Computed values

| formula | space group | functional | density [g/cm³] | energy above competing phases [meV/atom] | cohesive energy [eV/atom] |
|---|---|---|---|---|---|
| Rb2Ag2SnTe4 | Ibam | r2SCAN+rVV10 | 5.43 | 12 | 2.98 |